θ-alumina, Na_i, in the lowest form on its migration path by DFT-r2SCAN (remark: a rival form or path lies close; not checked against measurements) → defect relaxation volume in charge state +1 at E_F = E_VBM 11.9 Å³, charge-state +1 relaxation volume, Fermi level pinned to the conduction band edge 19.1 Å³
CuAu-type InGaAs2, Ir_Ga, net spin 0 μB at charge +2 and 1 μB at charge +1 by HISS (remark: such values missed their lab check) → vertical PL energy, conduction band electron captured by the defect at q = +2 0.71 eV, vertical valence-band-to-defect transition energy, initial charge +2 0.23 eV
a-InGaO (In:Ga = 3:1), In atom (bonded to 6 O; to 5 O without the defect; 2.82 Å from the defect) at interstitial H (charge -1; as a hydroxyl; nearest metals In at 2.5 Å, In at 2.5 Å, In at 2.8 Å, In at 3.0 Å and In at 3.1 Å) by LAK on r2SCAN geometries (remark: such values missed their lab check, which had only other elements; a learned potential made the glass; it may ionize in a larger cell; metals trap two of the electrons, and in HSE06 such forms are almost never as stable as charge +1; includes a lasting rearrangement of the glass) → ¹¹⁵In quadrupolar coupling constant C_Q -398 MHz
Cu2 cluster on Al(111), lowest form found, unreacted with the surface by r2SCAN+rVV10 (remark: this method missed its lab check) → E_b/n relative to isolated adatoms (positive = attractive) 0.24 eV, energy required to detach a single atom from the cluster onto the bare surface as an isolated adatom 0.48 eV, ΔE per atom relative to bulk metal 0.82 eV, cluster binding energy per atom with respect to atoms in vacuum (> 0 if bound) 3.32 eV
bare Si(001)-2×1, band of the bend of GeH bonded to B, Ge and two Si (2 modes per cell) at the reacting site after the step BH3(g) → BH2* + H* (at the two atoms of one dimer (bare Ge and bare Ge)), 2.4 nm² cell by r2SCAN+rVV10 (remark: the product may have lower forms) → intensity-weighted harmonic frequency ΣI_iω_i/ΣI_i 548 1/cm, harmonic vibrational frequency upon H-to-D isotopic substitution 394 1/cm
bare Ru(0001), tetrakis(dimethylamido)hafnium adsorbed on a full inhibitor layer of butanal (bound by butanal → C4H7O* + ½ H2; 3.8 per nm²), less one molecule per cell,, 1.57 nm² cell, gas at 10 Pa by transition-state theory on rev-vdW-DF2//r2SCAN+rVV10 (remark: not checked against measurements; with estimated vibrations) → log₁₀ of the equilibrium fractional surface coverage of the undissociated molecule at 250 °C, reactions excluded -13.3
amorphous SiO2 surface bearing 4.1 OH groups per nm², HfCl4 adsorbed on a full inhibitor layer of bis(dimethylamino)dimethylsilane (bound by SiMe2(NMe2)2 + H* → SiC4H12N* + C2H7N; 2.1 per nm²), less one molecule per cell,, 1.45 nm² cell, gas at 10 Pa by transition-state theory on HSE06-D3(BJ)//r2SCAN+rVV10 (remark: not checked against measurements; one patch of a glass that a learned potential made; the reference layer relaxed to a lower form; the slab has a lower form; with estimated vibrations) → log₁₀ of the equilibrium fractional surface coverage of the undissociated molecule at 250 °C, reactions excluded -2.3
gas-phase reaction Al(CH2CHCH2)I2 → AlHI2 + CH2CCH2 by transition-state theory on ωB97M(2)//PBE0-D3(BJ) with Lindemann falloff (remark: the same calculation in ωB97M-V missed its lab check on main-group rates) → log10(k/s⁻¹) at 300 °C and 100 Pa N2 -4.6